Computed values

compound & system & functional & remark & IP [eV] \\
\hline
ordered W0.5Mo0.5Te2 & two-dimensional (2D) nanosheet, isotropic in-plane strain of -1.2% & DFT-PBEsol & - & 4.81 \\
thallium(I) bromide (TlBr) & two-dimensional (2D) nanosheet, isotropic in-plane strain of +1.6% & DFT-r2SCAN & - & 5.84 \\
GeBiSbTe4 & two-dimensional (2D) nanosheet & DFT-r2SCAN & doubtful & 5.34 \\
WMoSe4 & sheet, -0.75% uniaxial strain in its plane, at right angles to a shortest lattice vector & DFT-PBEsol & - & 5.24 \\
SnGeSe2 & sheet, +4.8% biaxial strain in its plane & PW91 & doubtful & 5.33 \\
MoWS4 & sheet, +1.5% biaxial strain in its plane & DFT (LDA) & - & 6.04 \\
molybdenum diselenide (MoSe2) & two-dimensional (2D) nanosheet, isotropic in-plane strain of +1.5% & DFT-PBEsol & - & 5.44 \\
In3GaSe3S & two-dimensional (2D) nanosheet, isotropic in-plane strain of -0.75% & MS2 & doubtful & 6.16 \\
Sb2SeTe2 & two-dimensional (2D) nanosheet, isotropic in-plane strain of +0.8% & DFT-PBEsol & doubtful & 5.00 \\
SnGeSeTe & two-dimensional (2D) nanosheet, uniaxially strained in-plane by -1.6%, normal to a shortest lattice vector & DFT-PBE & doubtful & 3.88 \\
ZrSnS4 & sheet & revPBE & - & 6.48 \\
ScSbSe2Te & two-dimensional (2D) nanosheet, isotropic in-plane strain of +0.5% & DFT-HSE06 & doubtful & 4.97 \\
GeBi2Te4 & two-dimensional (2D) nanosheet, isotropic in-plane strain of +0.5% & DFT-HSE06 & doubtful & 4.81 \\
NbReS4 & sheet, +1.2% biaxial strain in its plane & HSE06@PBE & - & 5.92 \\
VS2 & sheet, +2% biaxial strain in its plane & DFT-PBE & - & 5.96 \\
PtSe2 & sheet & DFT-r2SCAN & - & 5.96 \\
SbInSeTe2 & two-dimensional (2D) nanosheet & HSEsol & doubtful & 5.39 \\
AlB3N2P2 & sheet, +3% biaxial strain in its plane & DFT-HSE06 & doubtful & 6.29 \\
BiSbSe3 & two-dimensional (2D) nanosheet, isotropic in-plane strain of +1% & DFT-r2SCAN & doubtful & 5.91 \\
Sb2SSeTe & two-dimensional (2D) nanosheet, isotropic in-plane strain of +4.5% & DFT-PBE & doubtful & 5.28 \\
SbAlSe2Te & two-dimensional (2D) nanosheet & DFT-PBE & doubtful & 5.02 \\
SnPtS2Se2 & two-dimensional (2D) nanosheet, εyy = +2%, other strain components zero, y in-plane and ⊥ shortest lattice vector & DFT (LDA) & doubtful & 5.64 \\
BiGe2SbS5 & two-dimensional (2D) nanosheet & DFT-PBE & doubtful & 5.68 \\
SnPt2S2Te3Se & two-dimensional (2D) nanosheet, uniaxial strain of +2.4% parallel to the shortest primitive vector & DFT-r2SCAN & doubtful & 5.57 \\